Computed values

crystal & symmetry & method & remark & ω$_{TO}$(Γ) [1/cm] \\
\hline
RbFeMo$_2$O$_8$ (rubidium iron molybdate) & No. 164 & PBE+U & the highest polar mode's & 935 \\
zero-dimensional perovskite Cs4PbBr6 & R-3c & r2SCAN+D3 & the highest polar mode's & 106 \\